## MgZn6O7 (space group No. 12), +2.4% uniaxial strain parallel to [010]
rigid-ion Morse (force field) results
energy relative to the unstrained cell: 4.406 meV/atom
uniaxial stress, positive in tension: 6.335 GPa

## L12 Fe3Ni (space group No. 221), +1% uniaxial strain parallel to [001]
DFT-PBE results
density of states within about 0.2 eV of the Fermi level: 1.279 states/eV per atom
mean Fermi velocity: 2.801 10⁵ m/s
spin polarisation near the Fermi level: -11.25 %
largest spin moment on one atom: 2.268 μB

## Sn2Bi2SeTe4 (space group No. 8)
DFT-PBE results
volume: 35.4 Å³/atom

## ScGaGeO (space group R-3m), on the lattice of ScAlGeO
DFT-r2SCAN results
density of states within about 0.2 eV of the Fermi level: 0.098 states/eV per atom